Simulation summary

Task: estimate the r²SCAN result for an ordered alloy with Sn substituting for 1 of 16 Ge atoms in germanium (Fd-3m, cubic) (neutral Ge<sub>15</sub>Sn supercell, space group F-43m, (111)[11-2] shear, all other stress components relaxed).
Answer: true shear stress (at 1.4% shear strain) 0.58 GPa, true shear stress (at 3.5% shear strain) 1.44 GPa, true shear stress (at 7% shear strain) 2.70 GPa, true shear stress (at 10.5% shear strain) 3.73 GPa, true shear stress (at 14% shear strain) 4.51 GPa and true shear stress (at 17.5% shear strain) 5.12 GPa

Q: What does RPBE give for boron arsenide (F-43m, cubic) ((111)[11-2] shear at a constant hydrostatic pressure of 8 GPa, other stress components relaxed, stress and strain relative to the hydrostatic state)?
A: The true shear stress (at 21% shear strain) is 15.9 GPa, the true shear stress (at 24.5% shear strain) is 16.9 GPa, the true shear stress (at 28% shear strain) is 17.5 GPa, the true shear stress (at 31.5% shear strain) is 17.9 GPa, the true shear stress (at 35% shear strain) is 18.3 GPa and the true shear stress (at 38.5% shear strain) is 18.5 GPa.

Q: What does RPBE give for tantalum mononitride (P-6m2, hexagonal) (WC-type, (11-20)[0001] shear, other stress components relaxed) (remark: past the first instability in r2SCAN)?
A: The true shear stress (at 17.5% shear strain) is 30.0 GPa, the true shear stress (at 21% shear strain) is 31.9 GPa, the true shear stress (at 23.2% shear strain) is 32.3 GPa, the true shear stress (at 24.5% shear strain) is 32.1 GPa, the true shear stress (at 26.2% shear strain) is 31.4 GPa and the true shear stress (at 28% shear strain) is 29.8 GPa.

Q: What does r²SCAN give for Cu (Fm-3m) (in shear on (110) along [001], other stresses relaxed) (remark: past the first instability in r2SCAN)?
A: The true shear stress (at 17.5% shear strain) is 13.7 GPa.